DD-RSH-CAM predicts that an O interstitial (Oᵢ) in orthorhombic GeSe (remark: a lower state may be missing; a charge may not be stable; this method missed its lab check) has a transition level above valence band (0/-2) of 1.05 eV and a transition level below conduction band (0/-2) of 0.25 eV. HSE06 predicts that interstitial Fe in 4H-SiC (P63mc) (net spin 2 μB at charge +2 and 3 μB at charge +1, in a metastable form at charge +2) (remark: a lower electronic state was found) has a transition level above valence band (+2/+1) of 0.31 eV and a transition level below conduction band (+2/+1) of 2.83 eV.